Compound & Symmetry & System & Theory & Remark & Result \\
\hline
interstitial H atom near the interface of an Al$_2$O$_3$ layer on Ge(001) & - & 2.2 Å into the amorphous Al2O3 from interface 2, the lower (001) face of Ge against Al2O3, bonded to 1 O at charge +1, bonded to 1 O at charge -1 & TASK & one site in one model; the H stays a proton, with its electrons on the stack's own atoms; the same calculation in HSE06 missed its lab check & effective correlation energy U (charge 0) -1.50 eV \\
Au1 Cu1(1 0 0) & No. 123 & L1_0 phase, relaxed 1×1 slab of 16.1 Å, cleavage at an interlayer spacing of 2.01 Å, both faces terminated by Cu and Au & r2SCAN meta-GGA & - & work function 4.88 eV \\
amorphous In-Zn oxide (In:Zn = 1:1) & - & In atom (bonded to 6 O; 3.91 Å from the defect) at an O vacancy with one H 2.3 Å away (charge -1; as H on metal; the missing O was bonded to 1 In and 3 Zn; the metals nearest to the vacant site are In at 1.9 Å, Zn at 2.0 Å, Zn at 2.2 Å, Zn at 2.2 Å and In at 3.0 Å) & LAK on r2SCAN geometries & such values missed their lab check, which had only other elements; a learned potential made the glass; it may ionize in a larger cell; metals trap two of the electrons, and in HSE06 such forms are almost never as stable as charge +1 & quadrupole coupling C_Q of ¹¹⁵In 164 MHz \\
(101)-oriented alpha-cristobalite SiO$_2$ with 4.9 surface NH$_2$ sites per nm² & - & band of the symmetric N-H stretch of weakly hydrogen-bonded NH2 bonded to Hf and Si (one mode per cell) at the reacting site after the step N-H* + HfCl4 → N-HfCl3* + HCl, 1.6 nm² per periodic cell & r2SCAN+rVV10 & one of several forms of this termination; the product may have lower forms & mean length of the stretching bonds 1.024 Å; Cartesian force constant between the bond's two atoms (along the bond) 37.8 eV/Å²; hydrogen-bond length from H to N 2.53 Å \\